Formula, Space group, Functional, Result
C12H20MgN2, P-1, HSE06, calculated lowest direct bandgap 2.62 eV; calculated band gap including spin-orbit coupling 2.59 eV
FePtSnO6, P42nm, r²SCAN+U, elastic constant C11 257 GPa; elastic constant C12 198 GPa; elastic constant C13 159 GPa; elastic constant C33 422 GPa; elastic constant C44 90.1 GPa; elastic constant C66 178 GPa
KCoTiO4, I-4, r²SCAN+U, cell volume per atom 17 Å3/atom
Li₅InO₄, "P2/m, monoclinic", r2SCAN, cell volume per atom 9 Å3/atom